Computed values

| Formula | Symmetry | System | Functional | Remark | ²³Na isotropic hyperfine coupling constant [MHz] | Anisotropic ²³Na hyperfine constant b (A∥ = a + 2b) [MHz] |
|---|---|---|---|---|---|---|
| zinc-blende InP | F-43m | Na on In's site, charge -1, spin 1/2, about C3v symmetry, nucleus: Na with 4 P at 2.66 to 2.79 Å, part of the defect, 2.79 Å from the atom with the most spin | r2SCAN on HSE06 geometries | the isotropic part lacks core polarization | -0.66 | 6.44 |